Simulation summary

| Formula | Case | Method | Remark | Result |
|---|---|---|---|---|
| bare TiN(100) | SiH3(NSi2H6) adsorbed on a full inhibitor layer of aniline (bound by aniline → C6H6N* + ½ H2; 4.5 per nm²), less one molecule per cell,, 1.78 nm² cell | transition-state theory on r²SCAN+rVV10 | not checked against measurements; with estimated vibrations | k_B T² d ln k_des/dT for molecular desorption at 250 °C 1.22 eV; log10 of the prefactor of molecular desorption in s⁻¹ at 250 °C 20.0; log10 of the rate constant for non-dissociative desorption in s⁻¹ at 150 °C 5.4; log10 of the rate constant for non-dissociative desorption in s⁻¹ at 250 °C 8.2; log10 of the rate constant for non-dissociative desorption in s⁻¹ at 350 °C 10.1 |
| amorphous HfO2 with 6.7 OH per nm² | tris(cyclopentadienyl)lanthanum adsorbed on a full inhibitor layer of aniline (bound by aniline + OH* → C6H6N* + H2O; 4.2 per nm²), 1.19 nm² cell | ωB97M-V//r²SCAN+rVV10 | not checked against measurements; one patch of a glass that a learned potential made | molecular E_ads, negative for exothermic adsorption -1.14 eV |
| bare (0001) face of ruthenium | reaction C11H19O2* + H2 → Hthd + H* at a full inhibitor layer of 2,2,6,6-tetramethyl-3,5-heptanedione (enol) (bound by Hthd → C11H19O2* + ½ H2; 1.9 per nm²), surface cell area 1.57 nm², p = 10 Pa | transition-state theory on r²SCAN+rVV10 | this method missed its lab check on layers' densities and losses; a barrierless path may exist; the loss may only thin the layer | log10 of net reaction events per site per second at 150 °C, disregarding competing reactions -1.4; log10 of net reaction events per site per second at 250 °C, disregarding competing reactions 1.2; log10 of net reaction events per site per second at 350 °C, disregarding competing reactions 2.5; log10 of net reaction events per site per second at 450 °C, disregarding competing reactions 2.8 |
| a-SiO2 with a surface OH coverage of 4.1 per nm² | reaction [C8H17O3P]H* + HfCp(NMe2)3 → [C8H17O3P]Hf(C5H5)(NMe2)2* + HNMe2 (HfCp(NMe2)3 = (cyclopentadienyl)tris(dimethylamido)hafnium) at a full inhibitor layer of octylphosphonic acid (bound by OctPO3H2 + OH* → PC8H18O3* + H2O; 4.1 per nm²), less one molecule per cell,, A = 1.45 nm² per cell | r²SCAN+rVV10 | not checked against measurements; one patch of a glass that a learned potential made; the reference layer relaxed to a lower form; the slab has a lower form | reaction energy between isolated reactants and isolated products -0.85 eV |
| Si0.5Ge0.5(100) with OH on each dimer's Si and H on its Ge, on alternate sides of the row | reaction O-[C3H9Si]* + HfCl4 → O-HfCl3* + [C3H9Si]Cl at a full inhibitor layer of (dimethylamino)trimethylsilane (bound by SiMe3(NMe2) + H* → SiC3H9* + C2H7N; 3.3 per nm²), A = 1.22 nm² per cell | HSE06-D3(BJ)//r²SCAN+rVV10 | not checked against measurements; a higher saddle may lie on the way; one random arrangement of the alloy | transition-state energy referenced to the reactants at infinite separation 2.17 eV; transition-state energy relative to the adsorbed state 2.60 eV |
| bare NiAl(110) surface | reaction MoCl5 → MoCl4* + Cl* at a full inhibitor layer of butanethiol (bound by BuSH → C4H9S* + ½ H2; 6.5 per nm²), surface cell area 0.92 nm², p = 10 Pa | transition-state theory on rev-vdW-DF2//r²SCAN+rVV10 | not checked against measurements; a higher saddle may lie on the way; a surface atom is drawn up, over an unknown barrier; an unconfirmed saddle; the adsorbed precursor is ionized, so this holds only at about one per cell; the inhibitors move aside, over an unknown barrier; the product can fall back, so it assumes a further step that takes 1 s; with estimated vibrations | log10 of net reaction events per site per second at 250 °C, disregarding competing reactions -22.2; log10 of net reaction events per site per second at 400 °C, disregarding competing reactions -20.4; log10 of net reaction events per site per second at 550 °C, disregarding competing reactions -19.2 |
| bare (110) face of tungsten | reaction Hf(NMe2)4 → C8H23HfN4* + H* (by C-H scission; Hf(NMe2)4 = tetrakis(dimethylamido)hafnium) at a full inhibitor layer of (tert-butyl)(dimethylamino)dimethylsilane (bound by SiMe2(tBu)(NMe2) → SiC8H20N* + ½ H2; 2.0 per nm²), A = 1.48 nm² per cell | r²SCAN+rVV10 | not checked against measurements; the inhibitors move aside, over an unknown barrier | transition-state energy referenced to the reactants at infinite separation 1.66 eV; transition-state energy relative to the adsorbed state 2.41 eV; change in transition-state energy on inhibition, inhibited minus uninhibited, most favourable site on each surface 5.28 eV |
| a-Al2O3 with a surface OH coverage of 7.2 per nm² | reaction O-H* + WOCl4 → O-WOCl3* + HCl at a full inhibitor layer of aniline (bound by aniline + OH* → C6H6N* + H2O; 4.5 per nm²), less one molecule per cell,, surface cell area 1.11 nm², p = 10 Pa | transition-state theory on HSE06-D3(BJ)//r²SCAN+rVV10 | not checked against measurements; from a constrained structure, not a true saddle; its electronic state is in doubt; one patch of a glass that a learned potential made; the slab has a lower form; the true top may be higher; with estimated vibrations | log10 of net reaction events per site per second at 250 °C, disregarding competing reactions -13.0; log10 of net reaction events per site per second at 400 °C, disregarding competing reactions -10.3; log10 of net reaction events per site per second at 550 °C, disregarding competing reactions -8.5 |
| (0001)-oriented wurtzite ZnO with a hydroxyl-terminated surface carrying 5.6 bridged OH groups/nm² | HfCl4 adsorbed on a full inhibitor layer of (dimethylamino)trimethylsilane (bound by SiMe3(NMe2) + H* → SiC3H9* + C2H7N; 2.8 per nm²), less one molecule per cell,, A = 1.44 nm² per cell | rev-vdW-DF2//r²SCAN+rVV10 | not checked against measurements; includes a rearrangement of the surface; the polar slab has an unscreened field | molecular E_ads, negative for exothermic adsorption -3.16 eV |
| wurtzite CoO(0001) (5.7 bridging OH/nm²) as oxidised cobalt, relative to amorphous SiO2 (4.1 OH/nm²) | initial uptake of bis(tert-butylimido)bis(dimethylamido)molybdenum with no inhibitor, precursor pressure of 10 Pa | transition-state theory on optB88-vdW//r²SCAN+rVV10 (no better than guessing on published processes) | r2SCAN+rVV10 missed its lab check on sticking probabilities; first steps on ideal surfaces, not a film's selectivity; one patch of a glass that a learned potential made; the slab has a lower form; this approach missed its lab check on selectivity; this method nearly closes the oxide's gap; uptake on SiO2 may be too high | log10 of the uptake rate on oxidised Co over that on SiO2 at 150 °C 0.0; log10 of the uptake rate on oxidised Co over that on SiO2 at 250 °C 0.0; log10 of the uptake rate on oxidised Co over that on SiO2 at 350 °C 0.0 |
| bare Cu(111) | tricarbonyl(trimethylenemethane)ruthenium adsorbed, 0.88 nm² cell | RPBE//r²SCAN+rVV10 | not checked against measurements; a lower, reacted state exists | molecular E_ads, negative for exothermic adsorption 1.70 eV |
| hydroxylated m-ZrO2(-111) with 4.5 bridging OH/nm² | reaction O-H* + Ru(C6H6)(chd) → O-Ru(chd)(C6H6·H)* (Ru(C6H6)(chd) = (benzene)(1,3-cyclohexadiene)ruthenium), A = 1.33 nm² per cell | HSE06-D3(BJ)//r²SCAN+rVV10 | r2SCAN+rVV10 missed its lab check on barriers; a higher saddle may lie on the way; a lower path may exist | transition-state energy relative to the adsorbed state 2.39 eV; transition-state energy referenced to the reactants at infinite separation 1.19 eV |